Computed values

DFT-LDA run on NbMo (R-3m) finished: density = 9.818 g/cc, ⟨dNN⟩ = 2.735 Å, a-axis lattice constant = 8.995 Å, lattice parameter c = 5.470 Å
GFN1-xTB (tight binding) run on PbSi3C2Ge2 (P3m1) finished: density of electronic states g(E) within roughly 0.2 eV on either side of the Fermi level = 0.089 states/eV per atom, G_VRH = 39.18 GPa, E_VRH = 103.3 GPa, elastic stiffness c11 = 144.5 GPa, elastic stiffness c12 = 71.36 GPa, elastic stiffness c13 = 55.20 GPa